compound & case & method & remark & result \\
\hline
amorphous Ga-Zn-O with Ga:Zn = 5:1 & O atom (bonded to 3 Ga; 2.80 Å from the defect) at interstitial H (charge -1; as H on metal; nearest metals Ga at 1.5 Å, Ga at 2.7 Å, Ga at 2.8 Å, Ga at 3.2 Å and Zn at 3.4 Å) & HSE06 on r²SCAN geometries & such values missed their lab check; a learned potential made the glass; usually not the lowest form at this charge & ¹⁷O quadrupolar coupling constant C_Q 5.61 MHz \\
amorphous oxide with a metal composition of In:Ga:Zn = 2:1:3 & O atom (neighbours Ga at 1.88 Å (which has 4 O), In at 2.18 Å (5 O), In at 2.25 Å (4 O), In at 2.34 Å (5 O); 2.6 Å from the defect) at an O vacancy (charge 0; the missing O was bonded to 3 In; nearest metals In at 1.9 Å, In at 2.0 Å, In at 2.6 Å, Ga at 2.7 Å and Ga at 3.2 Å) & LAK on r²SCAN geometries & such values missed their lab check; a learned potential made the glass & ¹⁷O quadrupolar coupling constant C_Q 2.95 MHz; EFG tensor asymmetry 0.59 \\
amorphous form of Ga$_{2}$O$_{3}$ & O atom (bonded to 3 Ga; 3.27 Å from the defect) at an O vacancy holding one H (charge +1; as H on metal; the missing O was bonded to 3 Ga; nearest metals Ga at 1.8 Å, Ga at 2.1 Å, Ga at 2.4 Å, Ga at 3.2 Å and Ga at 3.5 Å) & HSE06 on r²SCAN geometries & such values missed their lab check; a learned potential made the glass & ¹⁷O quadrupolar coupling constant C_Q 6.58 MHz \\
amorphous In-Zn-O with In:Zn = 1:5 & O atom (bonded to 4 Zn at 1.89 to 2.02 Å), quenched structure 3, no defects & HSE06 on r²SCAN geometries & such values missed their lab check; a learned potential made the glass & ¹⁷O quadrupolar coupling constant C_Q 1.49 MHz \\
amorphous form of In$_{2}$O$_{3}$ & O atom (bonded to 3 In; 1.58 Å from the defect) at interstitial H (charge -1; as a hydroxyl; nearest metals In at 2.4 Å, In at 2.5 Å, In at 2.7 Å, In at 2.9 Å and In at 2.9 Å) & DFT (r2SCAN) & such values missed their lab check; a learned potential made the glass; it may ionize in a larger cell; metals trap two of the electrons, and in HSE06 such forms are almost never as stable as charge +1; includes a lasting rearrangement of the glass & ¹⁷O quadrupolar coupling constant C_Q 3.83 MHz; EFG tensor asymmetry 0.60 \\
InGaZnO$_{4}$ (amorphous, quench rate = 270 K/ps) & O atom (bonded to 1 In, 1 Ga and 1 Zn; 3.41 Å from the defect) at interstitial H (charge +1; as a hydroxyl; nearest metals Zn at 2.6 Å, In at 2.6 Å, In at 2.7 Å, Zn at 2.9 Å and Ga at 3.2 Å) & LAK on r²SCAN geometries & such values missed their lab check; a learned potential made the glass; includes a lasting rearrangement of the glass & ¹⁷O quadrupolar coupling constant C_Q 3.69 MHz \\
amorphous In-Ga-Zn oxide (In:Ga:Zn = 10:1:1) & O atom (bonded to 3 In; 2.70 Å from the defect) (the lower in coupling of 2 such) at an O vacancy with one H 2.1 Å away (charge -1; as H on metal; the missing O was bonded to 3 In and 1 Zn; the metals nearest to the vacant site are In at 1.6 Å, In at 1.8 Å, Zn at 2.4 Å, In at 2.8 Å and In at 3.5 Å) & DFT (r2SCAN) & such values missed their lab check; a learned potential made the glass; it may ionize in a larger cell; metals trap two of the electrons, and in HSE06 such forms are almost never as stable as charge +1 & ¹⁷O quadrupolar coupling constant C_Q 5.05 MHz; EFG tensor asymmetry 0.24 \\
amorphous oxide with a metal composition of In:Ga:Zn = 1:3:2 & O atom (bonded to 1 In, 2 Ga and 1 Zn at 1.86 to 2.45 Å), quenched structure 8, no defects & DFT (r2SCAN) & such values missed their lab check; a learned potential made the glass; the sign means little, as η is near 1 & ¹⁷O quadrupolar coupling constant C_Q 2.04 MHz; EFG tensor asymmetry 0.95 \\
amorphous In-Zn oxide (In:Zn = 5:1) & O atom (bonded to 4 In; 3.75 Å from the defect) at an O vacancy with one H 3.4 Å away (charge -1; as H on metal; the missing O was bonded to 3 In and 1 Zn; the metals nearest to the vacant site are In at 1.7 Å, In at 2.0 Å, In at 2.4 Å, In at 2.5 Å and Zn at 3.7 Å) & HSE06 on r²SCAN geometries & such values missed their lab check; a learned potential made the glass; the structure isn't a minimum in HSE06; it may ionize in a larger cell; metals trap two of the electrons, and in HSE06 such forms are almost never as stable as charge +1 & ¹⁷O quadrupolar coupling constant C_Q 2.38 MHz \\
amorphous In-Zn-O with In:Zn = 1:3 & O atom (bonded to 4 Zn; 3.46 Å from the defect) at an O vacancy holding one H (charge +1; as H on metal; the missing O was bonded to 4 Zn; nearest metals Zn at 1.9 Å, Zn at 2.0 Å, Zn at 2.1 Å, Zn at 2.7 Å and Zn at 3.4 Å) & DFT (r2SCAN) & such values missed their lab check; a learned potential made the glass & ¹⁷O quadrupolar coupling constant C_Q -1.85 MHz; EFG tensor asymmetry 0.72 \\
amorphous In-Zn-O with In:Zn = 2:1 & O atom (bonded to 1 In and 2 Zn at 1.90 to 2.19 Å), quenched structure 7, no defects & DFT (r2SCAN) & such values missed their lab check; a learned potential made the glass & ¹⁷O quadrupolar coupling constant C_Q -2.05 MHz; EFG tensor asymmetry 0.46 \\
amorphous In-Ga oxide (In:Ga = 1:1) & O atom (bonded to 1 In and 2 Ga; 2.01 Å from the defect) at an O vacancy holding two H (charge 0; as two H on metals; the missing O was bonded to 3 Ga; nearest metals Ga at 1.6 Å, Ga at 2.1 Å, Ga at 2.4 Å, In at 3.3 Å and Ga at 3.4 Å) & LAK on r²SCAN geometries & such values missed their lab check; a learned potential made the glass; includes a lasting rearrangement of the glass & ¹⁷O quadrupolar coupling constant C_Q 5.47 MHz \\
amorphous Ga-Zn-O with Ga:Zn = 1:5 & O atom (bonded to 1 Ga and 3 Zn; 2.76 Å from the defect) at interstitial H (charge -1; as a hydroxyl; nearest metals Zn at 2.3 Å, Zn at 2.3 Å, Zn at 2.4 Å, Zn at 2.6 Å and Zn at 2.9 Å) & HSE06 on r²SCAN geometries & such values missed their lab check; a learned potential made the glass; it may ionize in a larger cell; metals trap two of the electrons, and in HSE06 such forms are almost never as stable as charge +1; includes a lasting rearrangement of the glass & ¹⁷O quadrupolar coupling constant C_Q -3.58 MHz \\
amorphous oxide with a metal composition of In:Ga:Zn = 1:1:2 & O atom (bonded to 1 Ga and 2 Zn; 3.18 Å from the defect) at an O vacancy (charge 0; the missing O was bonded to 2 Ga and 1 Zn; nearest metals Zn at 1.5 Å, Ga at 1.8 Å, Ga at 2.1 Å, Zn at 3.1 Å and Zn at 3.3 Å) & DFT (r2SCAN) & such values missed their lab check; a learned potential made the glass; includes a lasting rearrangement of the glass & ¹⁷O quadrupolar coupling constant C_Q 4.70 MHz; EFG tensor asymmetry 0.38 \\
amorphous In-Ga-O with In:Ga = 2:1 & O atom (bonded to 4 In; 2.93 Å from the defect) at an O vacancy holding one H (charge +1; as H on metal; the missing O was bonded to 2 In and 1 Ga; nearest metals Ga at 1.9 Å, In at 2.1 Å, In at 2.7 Å, In at 3.3 Å and In at 3.5 Å) & LAK on r²SCAN geometries & such values missed their lab check; a learned potential made the glass & ¹⁷O quadrupolar coupling constant C_Q 1.77 MHz \\
amorphous oxide with a metal composition of In:Ga:Zn = 5:1:6 & O atom (bonded to 1 In and 3 Zn at 1.91 to 2.05 Å), quenched structure 7, no defects & DFT (r2SCAN) & such values missed their lab check; a learned potential made the glass & ¹⁷O quadrupolar coupling constant C_Q -2.98 MHz; EFG tensor asymmetry 0.16 \\
amorphous In-Ga-O with In:Ga = 1:5 & O atom (bonded to 1 In and 2 Ga; 2.77 Å from the defect) at an O vacancy holding one H (charge -1; as H on metal; the missing O was bonded to 3 Ga; nearest metals Ga at 1.8 Å, Ga at 1.8 Å, Ga at 2.0 Å, Ga at 3.3 Å and Ga at 3.6 Å) & LAK on r²SCAN geometries & such values missed their lab check; a learned potential made the glass; metals trap two of the electrons, and in HSE06 such forms are almost never as stable as charge +1 & ¹⁷O quadrupolar coupling constant C_Q 5.94 MHz \\
amorphous Ga-Zn-O with Ga:Zn = 1:1 & O atom (bonded to 1 Ga and 3 Zn at 1.86 to 2.25 Å), quenched structure 7, no defects & HSE06 on r²SCAN geometries & such values missed their lab check; a learned potential made the glass & ¹⁷O quadrupolar coupling constant C_Q 2.43 MHz \\
amorphous oxide with a metal composition of In:Ga:Zn = 1:2:1 & O atom (neighbours Ga at 1.80 Å (which has 4 O), Zn at 1.96 Å (3 O), Ga at 2.07 Å (6 O); 2.69 Å from the defect) at an O vacancy holding two H (charge 0; as two H on metals; the missing O was bonded to 2 Ga and 1 Zn; nearest metals Ga at 1.7 Å, Zn at 2.6 Å, Ga at 2.6 Å, Ga at 3.1 Å and Ga at 3.1 Å) & HSE06 on r²SCAN geometries & such values missed their lab check; a learned potential made the glass; includes a lasting rearrangement of the glass & ¹⁷O quadrupolar coupling constant C_Q 5.60 MHz; EFG tensor asymmetry 0.54 \\
amorphous In-Ga oxide (In:Ga = 1:2) & O atom (bonded to 1 In and 2 Ga at 1.94 to 2.19 Å), defect-free, quenched sample 3 & HSE06 on r²SCAN geometries & such values missed their lab check; a learned potential made the glass & ¹⁷O quadrupolar coupling constant C_Q 3.10 MHz \\
amorphous In-Zn-O with In:Zn = 1:2 & O atom (bonded to 1 In and 2 Zn at 1.88 to 2.10 Å), quenched structure 4, no defects & DFT (r2SCAN) & such values missed their lab check; a learned potential made the glass & ¹⁷O quadrupolar coupling constant C_Q 2.93 MHz; EFG tensor asymmetry 0.25 \\
amorphous oxide with a metal composition of In:Ga:Zn = 1:4:1 & O atom (bonded to 1 In and 2 Ga; to 3 Ga without the defect; 3.27 Å from the defect) at an O vacancy holding one H (charge -1; as H on metal; the missing O was bonded to 3 Ga; nearest metals Ga at 1.5 Å, Ga at 2.1 Å, Ga at 2.4 Å, Ga at 3.7 Å and Ga at 3.8 Å) & DFT (r2SCAN) & such values missed their lab check; a learned potential made the glass; metals trap two of the electrons, and in HSE06 such forms are almost never as stable as charge +1 & ¹⁷O quadrupolar coupling constant C_Q 5.50 MHz; EFG tensor asymmetry 0.59 \\
amorphous In-Ga-Zn oxide (In:Ga:Zn = 2:1:2) & O atom (bonded to 2 In and 1 Zn; 3.69 Å from the defect) at an O vacancy (charge +2; the missing O was bonded to 3 In and 1 Zn; nearest metals Zn at 2.0 Å, In at 2.2 Å, In at 2.6 Å, Zn at 2.8 Å and In at 3.2 Å) & HSE06 on r²SCAN geometries & such values missed their lab check; a learned potential made the glass; the sign means little, as η is near 1 & ¹⁷O quadrupolar coupling constant C_Q -4.10 MHz \\
amorphous In-Ga-Zn oxide (In:Ga:Zn = 3:1:1) & O atom (bonded to 2 In and 2 Zn at 1.94 to 2.32 Å), defect-free, quenched sample 5 & DFT (r2SCAN) & such values missed their lab check; a learned potential made the glass & ¹⁷O quadrupolar coupling constant C_Q -1.79 MHz; EFG tensor asymmetry 0.52 \\